Calculated properties

DFT-r2SCAN gives a Ga atom (bonded to 4 O; 3.88 Å from the defect) at interstitial H (charge -1; as a hydroxyl; nearest metals Zn at 2.4 Å, Zn at 2.4 Å, In at 2.5 Å, Ga at 2.6 Å and In at 2.6 Å) in amorphous InGaZnO4 (cooled at 270 K/ps) (remark: such values missed their lab check; a learned potential made the glass; metals trap two of the electrons, and in HSE06 such forms are almost never as stable as charge +1) a ⁷¹Ga quadrupole coupling C_Q (eQV_zz/h) of -22.6 MHz and a quadrupolar asymmetry parameter η_Q of 0.39.